DFT results

## amorphous InGaZnO4 of low density (5.24 g/cm³), O atom (bonded to 1 In, 1 Ga and 1 Zn; 3.98 Å from the defect) at interstitial H (charge +1; as a hydroxyl; nearest metals In at 2.6 Å, In at 2.7 Å, Ga at 3.0 Å, Ga at 3.1 Å and Zn at 3.1 Å)
DFT (r2SCAN) results
remark: not checked against measurements; a learned potential made the glass; without the cell's charged background, about 0.2 eV higher per unit of positive charge; with the core hole its sign may differ
initial-state contribution to the O 1s binding energy shift from the average over O atoms in the defect-free film: -0.15 eV
O 1s binding energy shift in the initial-state approximation, relative to the same atom without the defect: -0.10 eV

## amorphous In-Zn oxide (In:Zn = 1:3), O atom (bonded to 1 In and 3 Zn; 3.68 Å from the defect) at interstitial H (charge -1; as H on metal; nearest metals Zn at 1.7 Å, Zn at 1.7 Å, Zn at 2.6 Å, In at 3.0 Å and Zn at 3.1 Å)
DFT (r2SCAN) results
remark: not checked against measurements; a learned potential made the glass; usually not the lowest form at this charge; includes a lasting rearrangement of the glass; without the cell's charged background, about 0.2 eV higher per unit of positive charge; with the core hole its sign may differ
initial-state contribution to the O 1s binding energy shift from the average over O atoms in the defect-free film: -0.17 eV
O 1s binding energy shift in the initial-state approximation, relative to the same atom without the defect: 0.17 eV

## amorphous In-Ga-O with In:Ga = 1:1, O atom (bonded to 1 In and 2 Ga; to 2 In and 2 Ga without the defect; 2.45 Å from the defect) at an O vacancy holding two H (charge +2; as one H on metal and a hydroxyl; the missing O was bonded to 1 In and 2 Ga; nearest metals In at 2.0 Å, Ga at 2.2 Å, Ga at 2.2 Å, Ga at 3.2 Å and In at 3.3 Å)
DFT (r2SCAN) results
remark: not checked against measurements; a learned potential made the glass; the structure isn't a minimum in HSE06; without the cell's charged background, about 0.2 eV higher per unit of positive charge; with the core hole its sign may differ
initial-state contribution to the O 1s binding energy shift from the average over O atoms in the defect-free film: 0.55 eV
O 1s binding energy shift in the initial-state approximation, relative to the same atom without the defect: -0.01 eV

## amorphous In-Zn-O with In:Zn = 5:1, O atom (bonded to 3 In and 1 Zn; 3.00 Å from the defect) at interstitial H (charge -1; as H on metal; nearest metals In at 1.9 Å, In at 1.9 Å, Zn at 2.8 Å, Zn at 2.9 Å and In at 3.1 Å)
DFT (r2SCAN) results
remark: not checked against measurements; a learned potential made the glass; usually not the lowest form at this charge; includes a lasting rearrangement of the glass; without the cell's charged background, about 0.2 eV higher per unit of positive charge; with the core hole its sign may differ
initial-state contribution to the O 1s binding energy shift from the average over O atoms in the defect-free film: 0.67 eV
O 1s binding energy shift in the initial-state approximation, relative to the same atom without the defect: 0.30 eV

## a-InGaZnO (In:Ga:Zn = 2:1:1), O atom (bonded to 2 In and 2 Zn; 2.95 Å from the defect) at interstitial H (charge -1; as a hydroxyl; nearest metals Ga at 2.3 Å, Ga at 2.4 Å, Zn at 2.6 Å, Zn at 2.6 Å and Zn at 2.6 Å)
DFT (r2SCAN) results
remark: not checked against measurements; a learned potential made the glass; it may ionize in a larger cell; metals trap two of the electrons, and in HSE06 such forms are almost never as stable as charge +1; without the cell's charged background, about 0.2 eV higher per unit of positive charge; with the core hole its sign may differ
initial-state contribution to the O 1s binding energy shift from the average over O atoms in the defect-free film: -0.28 eV
O 1s binding energy shift in the initial-state approximation, relative to the same atom without the defect: -0.30 eV

## amorphous Ga-Zn-O with Ga:Zn = 1:5, O atom (neighbours Ga at 1.81 Å (which has 5 O), Ga at 1.83 Å (4 O), Zn at 1.92 Å (4 O); 3.01 Å from the defect) at an O vacancy holding one H (charge -1; as H on metal; the missing O was bonded to 2 Ga and 1 Zn; nearest metals Ga at 1.7 Å, Zn at 1.8 Å, Ga at 2.5 Å, Zn at 3.1 Å and Zn at 3.3 Å)
DFT (r2SCAN) results
remark: not checked against measurements; a learned potential made the glass; metals trap two of the electrons, and in HSE06 such forms are almost never as stable as charge +1; without the cell's charged background, about 0.2 eV higher per unit of positive charge; with the core hole its sign may differ
initial-state contribution to the O 1s binding energy shift from the average over O atoms in the defect-free film: -0.59 eV
O 1s binding energy shift in the initial-state approximation, relative to the same atom without the defect: -0.77 eV

## a-InGaZnO (In:Ga:Zn = 5:1:6), O atom (bonded to 4 Zn; 3.30 Å from the defect) at interstitial H (charge +1; as a hydroxyl; nearest metals Zn at 2.6 Å, Ga at 2.7 Å, Zn at 2.8 Å, Zn at 2.8 Å and In at 2.9 Å)
DFT (r2SCAN) results
remark: not checked against measurements; a learned potential made the glass; without the cell's charged background, about 0.2 eV higher per unit of positive charge; with the core hole its sign may differ
initial-state contribution to the O 1s binding energy shift from the average over O atoms in the defect-free film: -0.02 eV
O 1s binding energy shift in the initial-state approximation, relative to the same atom without the defect: -0.01 eV

## a-InGaZnO (In:Ga:Zn = 10:1:1), O atom (bonded to 3 In; 2.89 Å from the defect) at interstitial H (charge +1; as a hydroxyl; nearest metals In at 2.5 Å, In at 2.6 Å, Zn at 2.8 Å, In at 3.1 Å and Ga at 3.3 Å)
DFT (r2SCAN) results
remark: not checked against measurements; a learned potential made the glass; without the cell's charged background, about 0.2 eV higher per unit of positive charge; with the core hole its sign may differ
initial-state contribution to the O 1s binding energy shift from the average over O atoms in the defect-free film: 0.15 eV
O 1s binding energy shift in the initial-state approximation, relative to the same atom without the defect: 0.12 eV